First-principles data

At the B3LYP-D4/C-PCM level, the second transition state of F⁻ attack on the ScN model cluster ScCl2(H2O)-NHSc(OH)2(H2O) in aqueous solution (Sc–N cleavage pathway) (3 further explicit waters, etchant at 1 mol/L, a path on which the metal first binds the new group; at this point: Sc-N breaks and H transfer) shows a Sc-N distance (bond to the leaving group) of 2.600 Å and a magnitude of the imaginary frequency of 1108 cm-1.

At the r2SCAN+rVV10 level, an unsupported 6-cation-layer HfO2 (001) slab cleaved from the antipolar Pbca phase (indexed on a 10.0 × 5.2 × 5.0 Å cell, bare, doped with 1 La for Hf and 1 interstitial H per 52 Å² cell, dopants in the middle layers) (remark: not checked against measurements) shows a mean effective coordination number of La of 7.1, a mean bond length of La of 2.408 Å, a mean Bader charge of La of 2.17 e, a shortest distance from La to H of 2.59 Å and a mean change in the bond vectors far from the dopants of 0.05 Å.

According to r2SCAN with HSE06 band edges, a Cu_i center in cubic Ga7AlAs8 (space group F-43m, cubic) (alloy with ordered site occupancies) (remark: a lower state may be missing; spin-orbit coupling matters here, and is left out; less sure for a partly filled d or f shell; a charge may not be stable; the guest may have taken a host atom's site) has a transition level above valence band (+1/-1) of 1.45 eV and a transition level below conduction band (+1/-1) of 0.04 eV.

At the one-shot HSE06 on r2SCAN+rVV10 orbitals and geometries level, a free-standing rutile (P42/mnm) GeO2(100) slab with 6 cation layers (cell: 2×2, cell area: 51 Å², H2O uptake: 5 per face per cell) (remark: not checked against measurements; some molecules are loosely bound and turn easily; sensitive to the arrangement of H; the k-mesh can miss a band edge) shows an ionisation energy (mean of both faces) of 7.55 eV, an electron affinity (mean of both faces) of 3.40 eV and a calculated band gap (counting any surface states) of 4.15 eV.

According to rev-vdW-DF2, Co(acac)3 adsorbed on Co/Si-terminated CoSi2(110) (acac: acetylacetonate) has a longest C-O bond length within the adsorbate of 1.47 Å.

According to r2SCAN + T-matrix and Boltzmann transport, a Mn_Si center in 4H-SiC (4H, site Si_k, q = -1, 2S = 4, n_def = 1 × 10²⁰ cm⁻³, no phonon-carrier scattering, directional avg.) (remark: this method missed its lab check on dopants that give free carriers; the defect's scattering is probably a little low; leaves out scattering by the defect's spin or reorientation; rough, as its electronic state depends on the k-points; sensitive to a small gap between the defect's levels) has a lattice thermal conductivity at 200 K of 281 W/(m K), a lattice thermal conductivity at 400 K of 125 W/(m K) and a lattice thermal conductivity at 600 K of 86.1 W/(m K).

At the r²SCAN level, cubic RhAl (space group Pm-3m, cubic) (under uniaxial tension along [111], all other stress components relaxed) shows a Young's modulus (at small strain) of 310 GPa.

According to r2SCAN+rVV10, the ligand transfer F* + Si(CH3)3(NMe2) → NMe2* + SiF(CH3)3, which hands NMe2 to a top Zn atom (originally bonded to 5 F) on (110)-oriented ZnF2 surface (simulation cell with a 1.65 nm² cross-section parallel to the surface) has a Bader charge of the reacting Zn atom at the transition state of 1.41 e, a Bader charge of the reacting F atom at the transition state of -0.87 e, a Bader charge of the reacting Si atom at the transition state of 2.97 e and a Bader charge of the reacting N atom at the transition state of -1.17 e.

According to transition-state theory on r2SCAN+rVV10, the reaction Ge-Se + HCl → Ge-Cl + H-Se of one molecule with one Ge-Se bond in vitreous GeSe2 (attack on Ge bonded to 4 Se, cleaving one 2.4 Å bond to Se that bridges 2 Ge at 79°, site chosen for low product energy) (remark: not checked against measurements; a learned potential made the glass; the highest of 3 saddles; no tunnelling or back reaction) has a log10 of the prefactor in s⁻¹ (including the zero-point term, 25 °C) of 12.5, a log10 of the rate constant in s⁻¹ (once the molecule is beside the bond, 400 °C) of 5.8, a log10 of the rate per bond in s⁻¹ (in equilibrium with the gas at 1 bar, 400 °C) of 2.6, a log10 of the prefactor in s⁻¹ (including the zero-point term, 400 °C) of 12.2, a log10 of the rate constant in s⁻¹ (once the molecule is beside the bond, 900 °C) of 8.5 and a log10 of the rate per bond in s⁻¹ (in equilibrium with the gas at 1 bar, 900 °C) of 4.2.

At the HSE06-D3(BJ)//r2SCAN+rVV10 level, a neutral Si atom on As's site in clean GaAs(111)A-2×2 (1.66 nm² cell) (remark: r2SCAN+rVV10 missed its lab check; a carrier lies partly on the slab's underside; its electronic state is in doubt) shows a segregation energy from the sixth atomic layer to the second atomic layer (a fourfold site) (negative if favourable) of -0.13 eV, a segregation energy from the sixth atomic layer to the second atomic layer (a threefold site) (negative if favourable) of -0.16 eV and a segregation energy from the sixth atomic layer to the fourth atomic layer (negative if favourable) of -0.04 eV.

According to GGA-PBEsol, an anatase TiO2 supercell of 16 formula units with 1 Zn substituting for Ti and 2 F for O (most stable configuration found, fully relaxed cell) (remark: the same calculation in r2SCAN+rVV10 missed its lab check; these methods wrongly put other TiO2 phases below rutile) has an energy relative to the rutile phase of -33.7 meV per formula unit.

At the r2SCAN+rVV10 level, monoclinic HfO2 (P21/c) alloyed with Sr and Mo at 3.12% and 3.12% of the metal sites, respectively (fully relaxed, single Hf30SrMoO64 SQS) (remark: not checked against measurements) shows a mean optical permittivity of 4.72.